{"formula": "As on Ga's site near the interface of pseudomorphic In0.5Ga0.5As on InP(001)", "case": "2.3 Å into the In0.5Ga0.5As from interface 1, at a site bonded to 4 As", "xc": "DFT-r2SCAN", "remark": "one site in one model; shallow levels aren't counted", "lowest-energy charge state over the entire In0.5Ga0.5As bandgap [e]": 1}
{"formula": "As vacancy with added N near the Al2O3/As-terminated In0.5Ga0.5As(001) interface", "case": "1.1 Å into the In0.5Ga0.5As from its upper (001) interface with Al2O3, arsenic-terminated (interface 1)", "xc": "DFT-r2SCAN", "remark": "one site in one model; shallow levels aren't counted", "lowest-energy charge state over the entire In0.5Ga0.5As bandgap [e]": 0.00}